Computed values

Calculations on a (01-18)-oriented surface of Al3 Ni4 Ta1 (R-3m) (slab: large) with RPBE yield a DFT-RPBE adsorption energy E_ads of Cl of -1.77 eV, an OH adsorption energy (RPBE) of -1.40 eV and a RPBE ΔΔE_ads (Cl − OH) of -0.38 eV.
Calculations on the (110) surface of ReAlGe (P4/nmm) (slab: large) with RPBE yield a DFT-RPBE adsorption energy E_ads of Cl of -1.22 eV, an OH adsorption energy (RPBE) of -0.48 eV and a RPBE ΔΔE_ads (Cl − OH) of -0.74 eV.
Calculations on a (001)-oriented surface of Al2 Ga1 Mg1 (P4/mmm) (slab: large) with RPBE yield a DFT-RPBE adsorption energy E_ads of Cl of -1.31 eV, an OH adsorption energy (RPBE) of -0.82 eV and a RPBE ΔΔE_ads (Cl − OH) of -0.49 eV.
Calculations on a (0001)-oriented surface of Ba3 Pd2 (P63/mmc) (slab: large) with RPBE (remark: relaxed again to a volume 9% larger than its try's) yield a DFT-RPBE adsorption energy E_ads of Cl of -2.68 eV.
Calculations on a (0001)-oriented surface of C1 Mg2 Ti2 (P-3m1) (slab: large) with RPBE yield a DFT-RPBE adsorption energy E_ads of Cl of -1.91 eV, an OH adsorption energy (RPBE) of -1.60 eV and a RPBE ΔΔE_ads (Cl − OH) of -0.30 eV.
Calculations on a (11-1)-oriented surface of Ga2 O9 Y4 (P21/c) with RPBE yield a DFT-RPBE adsorption energy E_ads of Cl of -0.69 eV.
With RPBE, we obtain for a (110)-oriented surface of Ga1 Mg1 Ni2 (Fm-3m) a DFT-RPBE adsorption energy E_ads of Cl of -1.31 eV.
Calculations on a (100)-oriented surface of B1 Ir12 Zn12 (Cm) (slab: large) with RPBE yield a DFT-RPBE adsorption energy E_ads of Cl of -1.50 eV, an OH adsorption energy (RPBE) of -1.76 eV and a RPBE ΔΔE_ads (Cl − OH) of 0.26 eV.
With RPBE, we obtain for a (114)-oriented surface of Au3 Mg1 (I4/mmm) a DFT-RPBE adsorption energy E_ads of Cl of -0.64 eV.
With RPBE, we obtain for Be1 Ga5 Mg3 (P321) (slab: large) (remark: −2.12 eV on another face) a DFT-RPBE adsorption energy E_ads of Cl of -1.80 eV.
Calculations on the (100) surface of La3Pd3O11 (Pn-3) with RPBE yield a DFT-RPBE adsorption energy E_ads of Cl of -0.23 eV.
Calculations on a (001)-oriented surface of Al7 Ga2 (P4/mmm) with RPBE yield a DFT-RPBE adsorption energy E_ads of Cl of -0.40 eV.